| formula | theory | remark | electronic reaction energy [eV] | reaction free energy with each gas at 1 bar (200 °C) [eV] | reaction free energy with each gas at 1 bar (300 °C) [eV] | reaction free energy with each gas at 1 bar (400 °C) [eV] |
|---|---|---|---|---|---|---|
| the reaction Ru(C2H5)Cp(CO)2(g) → Ru(s) + 3/2 C2H4(g) + 2 C2H2(g) + 2 CO(g) | RPBE//rev-vdW-DF2 | this method missed its lab check, putting depositions too far uphill | 6.04 | 2.27 | 1.57 | 0.87 |
| overall ALD reaction Mo(PF3)6(g) + 18 CH3CH(CH3)OH(g) → Mo(s) + 18 CH3C(CH3)O(g) + 6 PH3(g) + 18 HF(g) | RPBE//rev-vdW-DF2 | this method missed its lab check, putting depositions too far uphill | 18.54 | -2.80 | -6.55 | -10.32 |